DFT results

crystal  space group  case  method  remark  result
Ga2TaNbO8  Cm  -  SevenNet-l3i5+D3(BJ) (machine-learned potential)  -  formation energy -2.36 eV/atom
AuBO$_2$  #9  -  GGA-PBEsol  doubtful: two programs disagree under PBEsol  volume 14.1 Å³/atom
PdMnFe$_2$  #65  -  PBEsol+DMFT  not the ground state  largest lasting moment of a d shell in the paramagnet 3.197 μB; largest instantaneous moment of a d shell 3.454 μB
Hf$_2$SrBa$_3$Se$_8$  #5  -  r²SCAN  -  mean electron effective mass 2.12 m_e
PtPdCa$_2$  #225  -  LDA  doubtful  mean Fermi velocity 5.243 10⁵ m/s
Zn2NH  R-3m  -  PET-OMAD-S (machine-learned potential)  -  elastic constant C11 207.8 GPa; elastic constant C12 102.7 GPa; elastic constant C13 28.83 GPa; elastic constant C33 62.66 GPa; elastic constant C44 -22.89 GPa
Zn3SSeTe  Cm  -  GGA-PBEsol  -  shear modulus (Hill average) 28.69 GPa; Young's modulus (Hill average) 74.71 GPa; Poisson's ratio (Hill average) 0.302; longitudinal speed of sound in a polycrystal 4.391 km/s; transverse speed of sound in a polycrystal 2.339 km/s
TiCd$_2$Se$_2$S$_2$  #42  in the Cd$_2$SnSe$_2$S$_2$ lattice  r²SCAN  without LO-TO splitting  highest zone-center phonon frequency 412 cm-1
Ru$_4$NiCo  #123  -  r²SCAN  -  density of states within about 0.2 eV of the Fermi level 1.130 states/eV per atom
RbAlGeBr6  P312  -  GGA-PBEsol  -  mean electron effective mass 0.64 m_e
PtMo$_2$Ti$_3$  #123  -  r²SCAN  -  density of states within about 0.2 eV of the Fermi level 0.964 states/eV per atom
Sn$_2$Cu$_2$Sr  #12  uniaxial [001] strain of +2%  GGA-PBEsol  -  volume 21.9 Å³/atom